First-principles data

formula  system  functional  remark  DW energy [mJ/m²]  coherent wall-motion barrier per step with O passing through the cation plane [mJ/m²]
180° (100) wall between ferroelectric domains of Pca21 orthorhombic HfO2  with the tetragonal pattern reversed and the polar layers in register, at -2% biaxial strain across the polar axis  LDA on r2SCAN+rVV10 geometries  not checked against measurements  174  61.2
180° (100) wall between ferroelectric domains of Pca21 orthorhombic Hf0.5Zr0.5O2  with the tetragonal pattern reversed and the polar layers in register, cations ordered in planes that alternate along c, at +1% biaxial strain across the polar axis  HSE06 on r2SCAN+rVV10 geometries  not checked against measurements  353.5  28.7